- scheelite SrWO4 in I41/a, at 7.5 GPa: rev-vdW-DF2 (remark: doubtful) CBM effective mass 3.24 m₀
- PdMn$_3$N antiperovskite, ferromagnetic (111) sheets with alternating magnetization: DFT (PBE) mean distance to the closest neighbouring atom 2.110 Å
- indium(III) sulfide in I4$_1$/amd, no. 141, (001) biaxial strain, ε = -1.5%: DFT (LDA) reciprocal of the direction-averaged inverse hole effective mass 1.095 m₀, strain energy per atom 2.141 meV/atom, mean in-plane stress σ$_∥$ (positive = tensile) -0.968 GPa
- Ta2NbWO8 in Imm2, +0.8% biaxial strain in the (001) plane: DFT (PBEsol) cell volume per atom 11.6 Å³ per atom
- Heusler TiFe2Sn in Fm-3m: DFT (PBE) calculated band-gap energy 0.00 eV
- BiCu$_2$LaBa$_2$O$_7$ in Pmm2, no. 25: MACE-MPA-0 (machine-learned potential) (remark: without LO-TO splitting) highest optical phonon frequency at Γ 518 1/cm
- Sr$_6$CN$_2$Se in P4/mmm, no. 123: DFT (r2SCAN) E$_{form}$ -0.52 eV atom⁻¹
- Pb$_2$SbTaO$_6$ in Amm2, no. 38: SevenNet-0 (machine-learned potential) cell volume per atom 19.3 Å³ per atom